Calculated properties

crystal, case, functional, result
"(Li, Ta) co-doped layered hexagonal AlN with 4.17% Li and 4.17% Ta on the cation sites, layers held flat", "stress-free, one quasi-random Al44Li2Ta2N48 cell", r²SCAN+rVV10, mean net Bader charge of Al 2.53 e; mean net Bader charge of Li 0.87 e; mean net Bader charge of Ta 2.58 e; mean net Bader charge of N -2.46 e
"orthorhombic antipolar ZrO2 (space group No. 61, Pbca) containing aluminum on 12.5% of its cation sites and charge-balancing oxygen vacancies on 3.12% of its O sites", "clamped to the polar phase's (001) plane at +2% biaxial strain, in its own lowest orientation, one quasi-random Zr28Al4O62 cell", r²SCAN+rVV10, mean net Bader charge of Al 2.59 e; mean net Bader charge of Zr 2.68 e; mean net Bader charge of O -1.38 e
"(Ca, Hf) co-doped layered hexagonal AlN with 16.7% Ca and 16.7% Hf on the cation sites, layers held flat", "clamped to the wurtzite phase's (0001) plane at +3% biaxial strain, one quasi-random Al32Ca8Hf8N48 cell", r²SCAN+rVV10, mean net Bader charge of Al 2.50 e; mean net Bader charge of Ca 1.39 e; mean net Bader charge of Hf 2.33 e; mean net Bader charge of N -2.29 e